an O vacancy near the interface of nitrided SiO2 on Si(001), 0.2 Å into the amorphous SiO2 from interface 1, total charge 0, reaction: Si-Si + H2 → Si-H + H-Si by HSE06 (remark: one path at one site in one model; an end point may not be fully relaxed; more than one step, with one saddle converged; not checked against measurements) -> reverse barrier 1.87 eV
O vacancy in the vicinity of the a-In3GaZn2O8/a-Al2O3 interface, 2.1 Å into the amorphous Al2O3 from interface 2, total charge +2, reaction: H in the O vacancy + H on a nearby anion → the vacancy + H2 by r²SCAN (remark: one path at one site in one model; not checked against measurements) -> reverse barrier 0.60 eV
a regular O atom near the interface of amorphous SiO2 on amorphous InGaZnO4, 2.2 Å into the amorphous InGaZnO4 from interface 2, total charge +1, reaction: O-H → H on another O, sought towards the channel's middle by r²SCAN (remark: one path at one site in one model; the products have a lower arrangement; not checked against measurements) -> reverse barrier 0.45 eV, E_FS − E_IS 0.20 eV
α-quartz SiO2(0001) slab terminated with 9.7 fluorine atoms per nm², etch step (*O)SiF3 + HF(g) + HF(g) → *OH + HF(g) + SiF4(g) (HF breaking the last Si-O back bond, with a second HF as the proton's relay; once the site has reacted with 1 HF), 1.44 nm² supercell by HSE06-D3(BJ)//r2SCAN+rVV10 with a CCSD(T) cluster correction (remark: r2SCAN+rVV10 missed its lab check on barriers; a higher saddle may lie on the way; the saddle covers only a later part of the step; the saddle covers only part of the step) -> reverse barrier from the adsorbed products 1.89 eV
amorphous Si3N4 functionalized with NH2 (4.3/nm²) and NH (4.3/nm²), etch step (*N)SiF3 + HF(g) + NH3(g) → *NH + NH3(g) + SiF4(g) (HF breaking the last Si-N back bond, with NH3 as the proton's relay; once the site has reacted with 2 HF; the site also has a dative bond to *NH2), 1.16 nm² surface cell, reaction at Si breaking its 1.73 Å bond, initial-state bond distances 1.61, 1.61, 1.63 Å (F) and 1.73, 2.15 Å (N) by HSE06-D3(BJ)//r2SCAN+rVV10 (remark: r2SCAN+rVV10 missed its lab check on barriers; a higher saddle may lie on the way; its edge-sharing tetrahedra may be unusually reactive; one patch of a glass that a learned potential made; one site of one small amorphous model; the by-product is still bonded; the surface is metastable, as it has a lower form) -> reverse barrier from the adsorbed products 1.15 eV
near-interface O vacancy in Al2O3/Al0.25Ga0.75N(0001), 1.1 Å into the amorphous Al2O3 from interface 1, the Ga face, (0001), of Al0.25Ga0.75N against Al2O3, total charge +1, reaction: H in the O vacancy → the vacancy + H on a nearby anion by r²SCAN (remark: one path at one site in one model; the products have a lower arrangement; not checked against measurements) -> reverse barrier 0.03 eV, E_FS − E_IS 2.35 eV
a Ge dangling bond (backed by two Ge and one O) near the interface of GeO2 on Ge(001), 0.9 Å into the Ge from interface 1, total charge 0, reaction: Ge-H + H′2 → Ge-H′ + HH′ by RPBE (remark: one path at one site in one model; an end point may not be fully relaxed; more than one step, with one saddle converged; the path dips below its end; not checked against measurements) -> reverse barrier 2.54 eV
an As dangling bond (backed by one Al, one Ga and one In) near the interface of Al2O3 on As-terminated In0.5Ga0.5As(001), 1.0 Å into the In0.5Ga0.5As from interface 2, the lower As-terminated (001) face of In0.5Ga0.5As against Al2O3, total charge 0, reaction: As-H + H2O → As-OH + H2 by RPBE (remark: one path at one site in one model; an end point may not be fully relaxed; the end is hardly a minimum; more than one step, with one saddle converged; not checked against measurements) -> reverse barrier 0.01 eV
hydroxylated α-Al2O3 substrate, (0001) face, bridging OH site density 15.3 nm⁻², reaction O-H* + O-SiH2(NHtBu)* → (O)2SiH2* + tBuNH2 (later ligand exchange; following O-H* + SiH2(NHtBu)2 → O-SiH2(NHtBu)* + tBuNH2; the grafted Si is bonded to one O of the surface), surface cell area 1.37 nm² by r2SCAN+rVV10 (remark: this method missed its lab check on barriers; a higher saddle may lie on the way; the by-product is still bonded) -> reverse barrier from the adsorbed products 0.31 eV
(100) surface of Si0.5Ge0.5 in the 2×1 reconstruction with one H at each end of every dimer, etch step (*Si)SiF3 + HF(g) + H2O(g) → *SiH + H2O(g) + SiF4(g) (HF breaking the last Si-Si back bond, with H2O as the proton's relay; once the site has reacted with 2 HF), at the Si initially coordinated to three F (1.58, 1.59, 1.59 Å) and one Si (2.33 Å), cleavage of its 2.33 Å bond, 1.22 nm² surface cell by RPBE//r2SCAN+rVV10 (remark: r2SCAN+rVV10 missed its lab check on barriers; a higher saddle may lie on the way; may include the relief of strain in an etched pit; one random arrangement of the alloy; the saddle covers only a later part of the step; the saddle covers only part of the step) -> reverse barrier from the adsorbed products 3.12 eV
Si(110), with one H on each top Si atom, etch step (*Si)SiF3 + HF(g) → *SiH + SiF4(g) (HF breaking the last Si-Si back bond; once the site has reacted with 2 HF), 1.25 nm² cell by HSE06-D3(BJ)//r2SCAN+rVV10 with a CCSD(T) cluster correction (remark: r2SCAN+rVV10 missed its lab check on barriers; may include the relief of strain in an etched pit) -> reverse barrier from the adsorbed products 4.63 eV
Si dangling bond with two Si and one O back bonds near the Si(001)/Al2O3 interface, 0.6 Å into the Si from interface 1, the upper (001) face of Si against Al2O3, total charge 0, reaction: Si• + H2O → Si-OH + H by r²SCAN (remark: one path at one site in one model; the released atom ends up bonded, not free; an end point may not be fully relaxed; more than one step, with one saddle converged; not checked against measurements) -> reverse barrier 0.76 eV
N dangling bond (backed by three Ga) near the interface of Si₃N₄ on GaN(1-100), 1.0 Å into the GaN from interface 2, total charge 0, reaction: N• + H2 → N-H + H by RPBE (remark: one path at one site in one model; a doubtful saddle; no saddle lies above both ends; more than one step, with one saddle converged; not checked against measurements) -> reverse barrier 0.86 eV
Ge(100)-(2×1), with one H on each dimer atom, etch step (*Ge)2(*GeH)GeF + HF(g) + NH3(g) → (*Ge)(*GeH)GeF2 + *GeH + NH3(g) (HF breaking the Ge-Ge back bond, with NH3 as the proton's relay), 1.28 nm² cell by HSE06-D3(BJ)//r2SCAN+rVV10 with a ωB97M-V cluster correction (remark: r2SCAN+rVV10 missed its lab check on barriers; a higher saddle may lie on the way; the saddle covers only a later part of the step; the saddle covers only part of the step) -> reverse barrier from the adsorbed products 0.82 eV
O vacancy in the vicinity of the a-InGa3Zn2O8/a-HfO2 interface, 0.9 Å into the amorphous HfO2 from interface 2, total charge +1, reaction: H in the O vacancy → the vacancy + H on a nearby anion by r²SCAN (remark: one path at one site in one model; the products have a lower arrangement; not checked against measurements) -> reverse barrier 0.06 eV, E_FS − E_IS 1.57 eV
SrTiO3(001) (tetragonal phase, SrO termination, no adsorbates), etch step *Sr + *OH + HF(g) → *Sr-F + H2O(g) (HF turning OH into H2O, with its F going to Sr; once the site has reacted with 1 HF), surface unit cell of 1.21 nm² by RPBE//r2SCAN+rVV10 (remark: not checked against measurements; a higher saddle may lie on the way; a lower path may exist; the saddle covers only a later part of the step; the saddle covers only part of the step) -> reverse barrier from the adsorbed products 0.25 eV
a regular O atom near the interface of amorphous HfO2 on amorphous InGaZnO4, 1.4 Å into the amorphous InGaZnO4 from interface 1, total charge +1, reaction: O-H → H on another O, sought towards the channel's middle by r²SCAN (remark: one path at one site in one model; the products have a lower arrangement; not checked against measurements) -> reverse barrier 0.22 eV, E_FS − E_IS 0.22 eV
an N dangling bond (backed by three Ga) near the interface of Al2O3 on GaN(0001), 1.0 Å into the GaN from interface 2, the N face, (000-1), of GaN against Al2O3, total charge +1, reaction: among the atoms of N-H + H on an anion, a step that breaks N-H, O-H, Al-O, Al-O and Al-O and forms N-H, O-Al and O-H by HISS (remark: one path at one site in one model; a more direct path may be much lower; more than one step, with one saddle converged; not checked against measurements) -> reverse barrier 1.77 eV
a Ga dangling bond (backed by three N) near the interface of Al2SiO5 on GaN(0001), 0.9 Å into the GaN from interface 1, the Ga face, (0001), of GaN against Al2SiO5, total charge 0, reaction: Ga• + HF → Ga-F + H by r2SCAN+rVV10 (remark: one path at one site in one model; not checked against measurements) -> reverse barrier 0.68 eV
O vacancy near the a-Al2O3/ZnO(11-20) interface, 5.5 Å into the ZnO from interface 1, total charge +1, reaction: H in the O vacancy → the vacancy + H on a nearby anion by HSE06 (remark: one path at one site in one model; the products have a lower arrangement; not checked against measurements) -> reverse barrier 1.09 eV, E_FS − E_IS 0.91 eV
V_O centre in the near-interface region of the SiO2/4H-SiC(11-20) system, 0.0 Å into the amorphous SiO2 from interface 1, total charge 0, reaction: Si-Si + H2 → Si-H + H-Si by r²SCAN (remark: one path at one site in one model; may include a change elsewhere in the stack; not checked against measurements) -> reverse barrier 1.80 eV
H-covered AlN(0001) surface, reaction GaCH3(g) + H* → GaH(CH3)* (insertion in a surface bond) at a surface Al atom, 0.75 ML H coverage, 1.00 nm² surface cell by r2SCAN+rVV10 (remark: not checked against measurements; other bonds change too; the saddle may be that of another motion) -> reverse barrier 1.37 eV
MgO(100) (clean surface), etch step *MgBr + HBr(g) → *MgBr-Br + H (on 1 O) (HBr splitting its H-Br bond; once the site has reacted with 1 HBr), 1.41 nm² supercell by rev-vdW-DF2//r2SCAN+rVV10 (remark: not checked against measurements; a barrierless path may exist; a lower path may exist; the product isn't quite the equation's) -> reverse activation energy from an intermediate 0.76 eV
Si dangling bond with two Si and one O back bonds near the interface of Si(001) with a HfO2/SiO2 stack, 0.5 Å into the Si from interface 4, the lower (001) face of Si against SiO2, total charge 0, reaction: Si-H → bare Si + H on a nearby anion by RPBE (remark: one path at one site in one model; the end is hardly a minimum; the products have a lower arrangement; no saddle lies above both ends; the same calculation in HSE06 missed its lab check) -> reverse barrier 0.00 eV
gallium dangling bond back-bonded to three nitrogen atoms near the interface of HfO2 with the (0001) surface of GaN, 0.7 Å into the GaN from interface 1, the Ga face, (0001), of GaN against HfO2, total charge 0, reaction: Ga• + H2 → Ga-H + H by HISS (remark: one path at one site in one model; the end was held apart, and is no minimum; the released atom ends up bonded, not free; a doubtful saddle; no saddle lies above both ends; not checked against measurements) -> reverse barrier 0.00 eV
fluorinated m-HfO2(-111), F areal density 18.3 × 10¹⁴ cm⁻², ligand transfer F* + BCl3 → Cl* + BFCl2, which hands Cl to a top Hf atom (originally bonded to 5 F and 3 O; already with 2 Cl in place of as many F; already 2.8 Å from its original site), surface unit cell of 1.31 nm² by RPBE//r2SCAN+rVV10 (remark: r2SCAN+rVV10 missed its lab check on barriers; a higher saddle may lie on the way; other bonds change too; the saddle covers only part of the step; the starting surface has a lower form; the surface is metastable, as it has a lower form) -> reverse barrier from the adsorbed products 0.54 eV
Si dangling bond (three Si back-bonds) near the interface of SiO2 on Si0.75Ge0.25(001) coherently strained to Si, 0.8 Å into the Si0.75Ge0.25 from interface 2, total charge +1, reaction: Si-H + H in a bond of the channel → bare Si + H2 by HSE06 (remark: one path at one site in one model; the H2 is bound to the site; this method missed its lab check) -> reverse barrier 0.38 eV
O vacancy in the vicinity of the a-In2O3/a-HfO2 interface, 5.4 Å into the amorphous HfO2 from interface 1, total charge +1, reaction: H in the O vacancy → the vacancy + H on a nearby anion by r²SCAN (remark: one path at one site in one model; the products have a lower arrangement; not checked against measurements) -> reverse barrier 0.34 eV, E_FS − E_IS 2.05 eV
regular O atom near the a-Al2O3/a-InGaZnO4 interface, 0.4 Å into the amorphous Al2O3 from interface 2, total charge +1, reaction: O-H → H on another O, sought towards the channel's middle by HISS (remark: one path at one site in one model; not checked against measurements) -> reverse barrier 0.95 eV
vacant O site near the interface of orthorhombic-phase Hf0.5Zr0.5O2(100) on amorphous SiO2, 5.0 Å into the amorphous SiO2 from interface 1, total charge 0, reaction: Si-Si + H2O → Si-OH + H-Si by r²SCAN (remark: one path at one site in one model; may include a change elsewhere in the stack; the products have a lower arrangement; not checked against measurements) -> reverse barrier 2.55 eV
Pt(111) + 0.9 F nm⁻² (terrace), etch step *PtF + *F → PtF2(g) (the Pt is an adatom, and takes F from the terrace), surface unit cell of 1.07 nm² by r2SCAN+rVV10 (remark: not checked against measurements; its electronic state is in doubt; the product is barely a minimum) -> reverse barrier from the adsorbed products 0.01 eV
a Ga dangling bond (backed by three N) near the interface of Si3N4 on the polar faces of Al0.25Ga0.75N, 0.6 Å into the Al0.25Ga0.75N from interface 1, the metal face, (0001), of Al0.25Ga0.75N against Si3N4, total charge 0, reaction: Ga• + H2 → Ga-H + H by HISS (remark: one path at one site in one model; the released atom ends up bonded, not free; an end point may not be fully relaxed; more than one step, with one saddle converged; not checked against measurements) -> reverse barrier 0.14 eV